compound & symmetry & method & result \\
\hline
La$_{8}$RhGa$_{2}$ & C2/m, monoclinic & r2SCAN meta-GGA & bulk modulus 37 GPa \\
Cs$_{2}$Pb(TeO$_{3}$)$_{2}$ & R-3m, rhombohedral & r2SCAN meta-GGA & electrons per atom (filled shells, Te 5s) 1.2; band centre from the valence band top (filled shells, Te 5s) -8.49 eV; electrons per atom (filled shells, Te 5p) 2.1; band centre from the valence band top (filled shells, Te 5p) -4.14 eV; electrons per atom (filled shells, O 2p) 5.0; band centre from the valence band top (filled shells, O 2p) -2.45 eV \\
Mg3Pd2Zn3 & Cmcm & r2SCAN meta-GGA & absorption of a small sphere in water (400 to 700 nm) 20 μm²/μm³; absorption of a small sphere in water (700 to 1350 nm) 2.2 μm²/μm³ \\
Hf$_{2}$Ti$_{4}$Ga$_{3}$C$_{3}$ & C2/c, monoclinic & r2SCAN meta-GGA & plasma frequency 3.38 eV; rms Fermi velocity 4.10 ×10⁵ m/s; resistivity times mean free path 18.4 ×10⁻¹⁶ Ω m²; lowest plasma frequency 1.55 eV; highest plasma frequency 4.00 eV; resistivity times mean free path along best axis 13.5 ×10⁻¹⁶ Ω m² \\
elpasolite K$_{2}$NaCuF$_{6}$ & - & r2SCAN meta-GGA & bulk over shear modulus 1.70; longitudinal sound speed 5.26 km/s; transverse sound speed 3.02 km/s; mean sound speed 3.35 km/s; Debye temperature 417 K; minimum lattice thermal conductivity 1.1 W/(m K) \\
Zr$_{2}$Cu$_{3}$Al & P6$_{3}$/mmc, hexagonal & r2SCAN meta-GGA & states at the Fermi level per eV per atom of its element (Zr 4d) 1.23; states at the Fermi level per eV per atom of its element (Cu 3d) 0.14; states at the Fermi level per eV per atom of its element (Al 3p) 0.35 \\
Ca$_{4}$RuSn & C2/c, monoclinic & r2SCAN meta-GGA & plasma frequency 1.94 eV; rms Fermi velocity 2.86 ×10⁵ m/s; resistivity times mean free path 41.0 ×10⁻¹⁶ Ω m²; lowest plasma frequency 1.53 eV; highest plasma frequency 2.53 eV; resistivity times mean free path along best axis 26.2 ×10⁻¹⁶ Ω m² \\
LaI2F & P63/mmc & r2SCAN shifted to the HSE06 gap + SOC & refractive index at long wavelengths 2.08; electronic permittivity 4.34; refractive index at 589 nm 2.16; birefringence at long wavelengths 0.060; birefringence at 589 nm 0.068; Abbe number 18 \\
Zr$_{2}$GeAs & R-3m, rhombohedral & r2SCAN meta-GGA & nearest neighbours (Zr–Ge) 2.72 Å; nearest neighbours (Zr–As) 2.75 Å \\
Tl$_{5}$AgBr$_{2}$Cl$_{4}$ & Amm2, orthorhombic & r2SCAN+rVV10 & mean Bader charge (Tl) 0.71 e; mean Bader charge (Ag) 0.56 e; mean Bader charge (Br) -0.67 e; mean Bader charge (Cl) -0.68 e \\
PbPdF$_{5}$ & C2/c, monoclinic & r2SCAN meta-GGA & net moment 0.00 μB/atom \\
PdTeO$_{3}$ & P2$_{1}$/m, monoclinic & r2SCAN+rVV10 shifted to the HSE06 gap & refractive index at 589 nm (at 19° from a) 2.33; refractive index at 589 nm (at 32° from c) 2.42; refractive index at 589 nm (along b) 2.52 \\
C$_{24}$H$_{32}$FeN$_{2}$O$_{10}$ & P-1, triclinic & HSE06 hybrid DFT & computed least direct gap 1.68 eV \\
C$_{20}$H$_{14}$ClNO$_{3}$ & P-1, triclinic & r2SCAN+rVV10 & mean electron mass 23.00 m_e \\
RaSrCaMoO$_{6}$ & F-43m, cubic & r2SCAN meta-GGA & computed least direct gap 2.53 eV; computed band gap with spin-orbit coupling 2.49 eV \\
Ca$_{2}$MgPd$_{4}$Sn$_{3}$ & P-4m2, tetragonal & r2SCAN meta-GGA & quadrupole coupling size (Mg) 2.98 MHz; highest NQR line (Mg) 0.895 MHz \\